TiBeSi (P-6m2); r²SCAN; density: 3.73 g/cm³; energy above competing phases: 43 meV/atom; cohesive energy: 4.93 eV/atom; states at Fermi level: 0.21 per eV per atom
Al₂MgSe₂Te₂ (No. 166); r²SCAN+rVV10; volume: 27.7 Å³ per atom
CsPbSc (No. 129), temperature: 300, carriers: electrons, doping: 19; AMSET in r²SCAN with spin-orbit coupling; Seebeck coefficient with 10¹⁹ electrons per cm³ at 300 K by AMSET: -466 μV/K
KWB3O8 (P1); r²SCAN; density: 3.37 g/cm³; energy above competing phases: 43 meV/atom; cohesive energy: 6.31 eV/atom
ZrPI (C2/m); HSE06; theoretical band gap: 0.00 eV
Li2BaMg2Si2 (R-3m), temperature: 300, doping: 20; scattering in proportion to the density of states in r²SCAN with spin-orbit coupling; Seebeck coefficient with 10²⁰ electrons per cm³ at 300 K, with scattering in proportion to the density of states: -47 μV/K; Seebeck coefficient with 10²⁰ holes per cm³ at 300 K, with scattering in proportion to the density of states: 30 μV/K
MgMoO₄ (No. 113), gap: HSE06, wavelength: 589, thickness: 500; r²SCAN; theoretical Kane energy of the transition across the least direct gap: 0.00 eV
ClZr (No. 166); r²SCAN, from the Fermi surface; mean plasma frequency: 1.15 eV
BiNaZn (No. 129); r²SCAN+rVV10; density: 6.51 g/cm³; energy above competing phases: 12 meV/atom; cohesive energy: 2.05 eV/atom; states at Fermi level: 0.11 per eV per atom
Bi₃CsSe₅ (No. 62); r²SCAN+rVV10; formation energy: -0.68 eV per atom
AuPtY₂ (No. 225); PBE; magnetic moment: 0.00 μB per atom
Ga₃Mg₄Sr (No. 123); PBEsol; magnetic moment: 0.00 μB per atom